Mn₂Fe [No. 139] was studied in r2SCAN meta-GGA, where its (ρλ)_max (worst transport axis) equals 188 ×10⁻¹⁶ Ω m².

Within HSE06 hybrid DFT, FeNiRh₂ [No. 123] is found to have a calculated band-gap energy of 0.00 eV.

Within r2SCAN meta-GGA, BaAg₂SnGe [No. 107] is found to have an average volume per atom of 25.0 Å³ per atom.

Ag₃GeF₇ [No. 8] was studied in r2SCAN meta-GGA, where its 2p orbital population per F atom (occupied states) equals 5.6 and its mean energy of the filled fluorine 2p states measured from the valence band edge equals -4.50 eV.

lithium nitride hydride [No. 88] was studied in r2SCAN meta-GGA, where its elastic tensor component C16 equals 17.5 GPa.

Within r2SCAN meta-GGA, BaAu [Pm-3m] is found to have a reflectance at 450 nm of 24 %, a reflectance at 550 nm of 37 %, a reflectance at 633 nm of 42 % and a reflectance at 650 nm of 44 %.

Within r2SCAN meta-GGA, Sr₂Au₃Ga₂ [No. 63] is found to have a nearest-neighbour bond length d(Au–Ga) of 2.66 Å and a nearest-neighbour bond length d(Sr–Au) of 3.18 Å.

Within r2SCAN+rVV10, CmTeCl [P4/nmm] is found to have an in-plane (ab) electron effective mass of 0.27 m0 and an electron effective mass along the c axis of 0.75 m0.

Y₃Co₄Si₄ [No. 217] was studied in r2SCAN meta-GGA, where its DOS(EF) equals 0.39 per eV per atom.

Within r2SCAN meta-GGA, Ti8FeAu3 [P4/mmm] is found to have a number of interstitial electrons per formula unit of 0.63.

Within r2SCAN+rVV10 shifted to the HSE06 gap, C₂₄H₂₆N₂O₁₄Zn₂ [No. 2] is found to have a static index of refraction (electronic only) of 1.73, a high-frequency dielectric constant of 3.00, a refractive index at 589 nm of 1.78, a Δn (long-wavelength limit) of 0.286, a birefringence at 589 nm of 0.326 and an optical absorption edge at 1 μm⁻¹ (direct transitions only) of 2.46 eV.

W6Co6C [Fd-3m] was studied in r2SCAN meta-GGA, where its calculated SOC-corrected band gap equals 0.00 eV.